r2SCAN predicts that monoclinic Al$_{5}$Pd$_{6}$ [C2/m] has a density of states within about 0.4 eV of the Fermi energy of 0.364 states/eV per atom.
r2SCAN gives an orthorhombic Sn$_{2}$PdLa(100) slab [Cmcm] (4.5 Å thick layer) a mean nearest-neighbour distance of 2.805 angstrom, a slab thickness between the outermost nuclei of 2.869 angstrom and a separation of the closest pair of atoms of 2.695 angstrom.
r2SCAN+SOC predicts that Nb$_{\mathrm{W}}$ in tetragonal W$_{2}$Ta$_{3}$ [I4/mmm] (1 out of 10) (remark: doubtful: it includes the strain energy of another functional's geometry) has an energy of substitution of 0.27 eV.
HISS predicts that the (110) surface of NiAl5 [P4/mmm] (9.9 Å film) (remark: doubtful: it includes the strain energy of another functional's geometry) has an E$_{surf}$ of 1.28 J m⁻².
SevenNet-0 (machine-learned potential) predicts that MnFe5GeGa [Amm2] has a volume per atom of 12.0 A^3/atom.
HSE06 predicts that Cd$_{\mathrm{Ga}}$ in orthorhombic GaZn$_{2}$NO$_{2}$ [Cmc2$_{1}$] (1 out of 6) has a calculated maximum gap around the Fermi energy of 1.004 eV, a calculated ε(lowest unoccupied) − ε(highest occupied) of 0.830 eV, a M$_{tot}$ per cell of 1 μ_B and a maximum local spin moment of 0.366 μ_B.
WC gives a tetragonal Ru$_{3}$HfSc$_{2}$(101) slab [P4/mmm] (12.1 Å thick layer) (remark: doubtful: it includes the strain energy of another functional's geometry) an E$_{surf}$ of 2.51 J m⁻².
HSE06 gives a neutral Sc vacancy in YScTe [P4/nmm] (24-atom cell) a density of states within about 0.4 eV of the Fermi energy of 0.604 states/eV per atom.
vdW-DF-cx predicts that monoclinic Sc$_{6}$Te$_{3}$S$_{2}$ [C2] has a density of states within about 0.4 eV of the Fermi energy of 0.658 states/eV per atom.
r2SCAN predicts that a trigonal Ag$_{3}$MgCa$_{2}$(10$\bar{1}$0) slab [P$\bar{3}$m1] (4.3 Å thick layer) has a calculated electronic band gap of 0.00 eV.
r2SCAN gives an orthorhombic Ga$_{2}$PtLa(001) slab [Cmcm] (8.6 Å thick layer) a density of states within about 0.2 eV of the Fermi energy of 0.895 states/eV per atom.
r2SCAN gives a sheet of ZrMo2Se4Te2 [Cm] (1 layer) (remark: doubtful) an electron affinity of 5.00 eV.
r2SCAN gives monoclinic HfPbO$_{3}$ [P2$_{1}$/m] a unit-cell parameter a of 5.372 angstrom, a b of 3.441 angstrom, a c-axis length of 8.310 angstrom and an angle β between the conventional lattice vectors a and c of 102.0 deg.
PBEsol gives a tetragonal Cd$_{3}$Mg$_{2}$Se$_{2}$Te$_{3}$(100) slab [I$\bar{4}$m2] (6.7 Å thick layer) an ionization potential of 5.53 eV.
PBEsol gives the (11-20) surface of BaCaAu2As2 [P-3m1] (4.5 Å film) an ionization potential of 3.61 eV.
HLE17 gives Li substituting for Ir in Nb3Ir [Pm-3n] (1 in 8) a density of states within about 0.4 eV of the Fermi energy of 0.977 states/eV per atom.